Crystal & System & Functional & Remark & Transition level above valence band of amorphous InGaZnO4 (0/-2) [eV] & Transition level below conduction band of amorphous InGaZnO4 (0/-2) [eV] & Transition level above valence band of amorphous SiO2 (0/-2) [eV] & Transition level below conduction band of amorphous SiO2 (0/-2) [eV] \\
\hline
near-interface Zn_Si in an a-SiO2/a-InGaZnO4 stack & z = 0.8 Å into a-SiO2 (z = 0 at interface 2), bonding neighbors: 4 O & HSE & one site in one model; includes a wider rearrangement of the stack; involves a charge at which the stack's own anions bond to each other; not converged with the cell's size; this method missed its lab check & 1.74 & 0.88 & 2.85 & 4.62 \\